First-principles data

## AlOCl (P42/nmc)
HSE results
theoretical E_gap: 6.55 eV

## ZnTi(BO3)2 (R-3)
r²SCAN results
theoretical E_gap: 3.07 eV

## K4PtAu2 (I-42d)
r²SCAN results
theoretical E_gap: 1.46 eV

## Rb2Be2Si2O7 (Pnn2)
an optimally tuned hybrid with spin-orbit coupling results
theoretical E_gap: 8.39 eV

## Ca4Zr3TiO12 (P-1)
HSE results
theoretical E_gap: 4.63 eV

## Sr2NbMoO6 (I4/m)
HSE results
theoretical E_gap: 1.28 eV

## NaAgHfF6 (P-6)
HSE results
theoretical E_gap: 5.50 eV

## CsTlFe2Se4 (Cm)
HSE results
theoretical E_gap: 1.97 eV

## PbBiF5 (P4/nmm)
HSE results
theoretical E_gap: 6.33 eV

## NaCuS (P6_3/mmc)
HSE results
theoretical E_gap: 1.48 eV

## Tl3VSe2S2 (Fmm2)
HSE results
theoretical E_gap: 2.05 eV

## lithium ferrite (P6_3mc)
r²SCAN+U results
theoretical E_gap: 1.77 eV
lab value: Li0.5Fe2.5O4 (alloy): optical gap 2.4 eV (absorption edge, (111) epitaxial film on sapphire)

## Pt5Sn2 (P4/mmm)
GGA-PBE results
theoretical E_gap: 0.00 eV

## Al3V(OH)12 (R-3)
HSE results
theoretical E_gap: 3.61 eV

## Na4Au2O (I4/mmm)
HSE results
theoretical E_gap: 1.79 eV

## SrCaCu4S4 (P2_1/m)
HSE results
theoretical E_gap: 2.01 eV